DFT results

When the point defect Fe_Li in antifluorite lithia (1 in 32) is calculated with PBEsol+U, the total magnetization of the cell is 3 μ_B and the maximum site-projected spin moment is 2.747 μ_B.
When a neutral Sb vacancy (next to 4 Al) in GaAl4As2Sb3 in P1 (40-atom cell) is calculated with AM05 (remark: doubtful: the moment doesn't fit the electron count, so bands are partly filled on this k-mesh), the total magnetization of the cell is 0.893 μ_B and the maximum site-projected spin moment is 0.083 μ_B.
When Sb substituting for Se (site 5 of 6) in Rb2ZnP2Se6 in P-1 (1 in 24) is calculated with LDA, the total magnetization of the cell is 1 μ_B and the maximum site-projected spin moment is 0.697 μ_B.
When the point defect W_Cr in tetragonal CrHf2N4Ti in I-4m2, no. 119 (1 in 4) is calculated with HSE06 (remark: doubtful), the total magnetization of the cell is 9.081 μ_B.
We ran PBEsol on the point defect Vac_V^{0} (6-fold site) in orthorhombic Ni4Si4V3 in Immm, no. 71 (33-atom cell) (remark: doubtful) and found that its total magnetization of the cell is 1.114 μ_B.
When the point defect Au_Cu (4-fold site) in monoclinic Cu3InO6 in C2/m, no. 12 (1 in 9) is calculated with BLYP (remark: doubtful: the run may have ended in a false, metastable or unconverged electronic or spin state), the total magnetization of the cell is 0.027 μ_B and the maximum site-projected spin moment is 0.007 μ_B.
We ran HSE06 on the point defect Ta_Sb (6-fold site) in rhombohedral Sb4Te3 in R-3m, no. 166 (1 in 16) (remark: doubtful: the moment doesn't fit the electron count, so bands are partly filled on this k-mesh) and found that its total magnetization of the cell is 2.251 μ_B and its maximum site-projected spin moment is 1.366 μ_B.
When Zr substituting for V in BaMgAg2V2O8 in P-3 (25% Zr) is calculated with PBEsol, the total magnetization of the cell is 1 μ_B and the maximum site-projected spin moment is 0.262 μ_B.
When the point defect Re_Cu in chalcopyrite BCuS2 (10% Re) is calculated with PBEsol, the total magnetization of the cell is 2 μ_B.
When the point defect V_Ga^{0} (site 1 of 6) in trigonal AsGa6N4P in P3m1, no. 156 (36-atom cell) is calculated with PBEsol+D3(BJ) (remark: doubtful: the moment doesn't fit the electron count, so bands are partly filled on this k-mesh), the total magnetization of the cell is 1.606 μ_B and the maximum site-projected spin moment is 0.176 μ_B.
When the point defect Cd_Au in orthorhombic Au2BiRb4Sb in Amm2, no. 38 (1 in 8) is calculated with RS-DDH (remark: doubtful), the total magnetization of the cell is 1 μ_B.
We ran r2SCAN+rVV10 on the point defect Fe_B (6-fold site) in orthorhombic magnesium tetraboride (MgB4) in Pnma, no. 62 (1 in 32) and found that its total magnetization of the cell is 0.995 μ_B and its maximum site-projected spin moment is 0.604 μ_B.
When the point defect Se_I in rhombohedral AgBa2IO6 in R-3, no. 148 (1 in 4) is calculated with r2SCAN (remark: doubtful), the total magnetization of the cell is 0.259 μ_B and the maximum site-projected spin moment is 0.080 μ_B.
We ran HSE06 on the point defect Y_Ca in monoclinic C2CaN2S2 in C2/c, no. 15 (25% Y) (remark: doubtful) and found that its total magnetization of the cell is 0.000 μ_B and its maximum site-projected spin moment is 0.000 μ_B.
We ran r2SCAN on the point defect Mn_Cd (site 3 of 3) in rhombohedral Cd3Mg2S4Se in R3m, no. 160 (16.7% Mn) and found that its total magnetization of the cell is 5 μ_B and its maximum site-projected spin moment is 4.438 μ_B.
When the point defect N_O in orthorhombic Cl2H2MnO in Pnma, no. 62 (1 in 8) is calculated with r2SCAN, the total magnetization of the cell is 39 μ_B and the maximum site-projected spin moment is 4.362 μ_B.